1. a single Al adatom at a B step (with a triangular microfacet), with Ti in every second site of its edge, of Al(111): transition-state theory on RPBE with PBEsol's prefactor (remark: the same calculation in r2SCAN+rVV10 missed its lab check on barriers; the slab's magnetism may be an artefact; the added element's arrangement is assumed) per-path rate constant for interlayer hopping down the step at 25 °C 1.1e+07 s⁻¹, per-path rate constant for interlayer hopping down the step at 100 °C 1.4e+08 s⁻¹, per-path rate constant for interlayer hopping down the step at 250 °C 2.4e+09 s⁻¹, per-path rate constant for interlayer hopping down the step at 400 °C 1.2e+10 s⁻¹